First-principles data

| Formula | Space group | System | Method | Result |
|---|---|---|---|---|
| La8AgZn2 | C2/m | - | DFT (r2SCAN) | reflectance at 450 nm 65 %; reflectance at 550 nm 70 %; reflectance at 633 nm 68 %; reflectance at 650 nm 68 % |
| Ti2Co3In | P4/mmm | - | DFT (r2SCAN) | L* 77; color coordinate a* 2; CIELAB b* (+ yellow, − blue) 0.00; metric chroma C*_ab 2 |
| C4H6CuN6Na2O4 | P2/c | - | r2SCAN+rVV10 | enthalpy of formation -0.49 eV/atom |
| KNa3Pa4O12 | Im-3 | - | DFT (r2SCAN) | effective mass of electrons 4.90 m_0 |
| V5Ir2Pt4 | Pbam | 193Ir Mössbauer spectroscopy | DFT (r2SCAN) | chemical isomer shift of Ir relative to iridium metal 1.73 mm/s |
| AgZnF6 | P-31c | - | DFT (r2SCAN) | atomic volume 12.4 Å³/atom |
| MnCoAl2 | P4/mmm | - | DFT (r2SCAN) | mean interband ε″ (800–2500 nm) 14 |
| Na3NbS4 | Fdd2 | - | r2SCAN shifted to the HSE06 gap | n_∞ 2.19; electronic dielectric constant 4.80; refractive index at 589 nm 2.34; birefringence in the long-wavelength limit 0.028; optical anisotropy Δn (589 nm) 0.037; Abbe's number 9.7 |